First-principles data

| compound | symmetry | system | theory | remark | result |
|---|---|---|---|---|---|
| monoclinic Mg₃O₆Sn₂Zn | Pm | - | DFT (LDA) | - | calculated largest spacing between adjacent energy levels near the Fermi level 1.892 eV; calculated energy gap between occupied and unoccupied states 1.892 eV |
| tetragonal Be₂SeTe | P4̄m2 | neutral Oᵢ center, pure-element reservoirs, 32-atom supercell | MS1 | doubtful: it includes the strain energy of another functional's geometry | ΔE_f -0.98 eV |